First-principles data

compound & case & functional & remark & E(+3/+2) − E_v, 1L-WS₂ [eV] & E(+2/+1) − E_v, 1L-WS₂ [eV] \\
\hline
S substituting for O near the interface of amorphous HfO₂ on single-layer WS₂ & 3.0 Å deep in the a-HfO₂ layer measured from interface 1, bonded to 3 Hf & TASK & one site in one model; one charge is only metastable; includes a wider rearrangement of the stack; not converged with the cell's size; the same calculation in HSE06 missed its lab check & -0.03 & 1.80 \\